## an O vacancy with added H near the interface of amorphous HfO2 on amorphous SiO2, 0.3 Å into the amorphous HfO2 from interface 1
HSE06 results
remark: one site in one model; a lower structure may be missing; the passivant doesn't stay bonded at the defect; includes a wider rearrangement of the stack; not checked against measurements
H dissociation energy to interstitial H 4.0 Å into a-SiO2, EF at the VBM of a-HfO2: 0.54 eV